First-principles data

Task: estimate the DFT-PBEsol result for monoclinic ZnBi2O6 (space group #5) (remark: doubtful: the average over energy may be far from the value at the Fermi level itself, and can even change the other way).
Answer: DOS within ~0.2 eV of EF 0.202 states/eV per atom

Task: estimate the r2SCAN+SOC result for tetragonal Co4Pt3 (space group #139).
Answer: DOS within ~0.2 eV of EF 0.882 states/eV per atom, largest atomic spin magnetic moment 2.029 μB and largest orbital moment magnitude on any atom 0.079 μB